crystal	case	functional	remark	result
amorphous oxide with a metal composition of In:Ga:Zn = 1:3:6	Zn atom (bonded to 4 O; 2.70 Å from the defect) at interstitial H (charge -1; as H on metal; nearest metals Zn at 1.7 Å, Zn at 1.7 Å, Ga at 2.6 Å, Zn at 2.7 Å and Ga at 3.0 Å)	r2SCAN	such values missed their lab check; a learned potential made the glass; usually not the lowest form at this charge	nuclear quadrupole coupling constant C_Q of ⁶⁷Zn 33.3 MHz; electric-field-gradient (EFG) asymmetry η 0.38
amorphous InGaZnO4 (cooled at 270 K/ps)	Zn atom (bonded to 4 O at 1.93 to 2.16 Å), defect-free, quenched sample 1	HSE06 on r2SCAN geometries	such values missed their lab check; a learned potential made the glass; the sign means little, as η is near 1	nuclear quadrupole coupling constant C_Q of ⁶⁷Zn -32.4 MHz
amorphous oxide with a metal composition of In:Ga:Zn = 1:1:4	Zn atom (bonded to 3 O; 3.74 Å from the defect) at an O vacancy (charge 0; the missing O was bonded to 1 In, 1 Ga and 1 Zn; nearest metals In at 1.1 Å, Zn at 1.8 Å, Ga at 2.9 Å, Zn at 3.1 Å and Zn at 3.3 Å)	r2SCAN	such values missed their lab check; a learned potential made the glass	nuclear quadrupole coupling constant C_Q of ⁶⁷Zn 53.6 MHz; electric-field-gradient (EFG) asymmetry η 0.41
amorphous oxide with a metal composition of In:Ga:Zn = 2:1:1	Zn atom (bonded to 4 O; 3.47 Å from the defect) at an O vacancy holding one H (charge +1; as H on metal; the missing O was bonded to 3 In and 1 Zn; nearest metals In at 1.9 Å, In at 2.2 Å, In at 2.3 Å, Ga at 3.5 Å and Zn at 3.5 Å)	r2SCAN	such values missed their lab check; a learned potential made the glass; includes a lasting rearrangement of the glass	nuclear quadrupole coupling constant C_Q of ⁶⁷Zn 26.3 MHz; electric-field-gradient (EFG) asymmetry η 0.63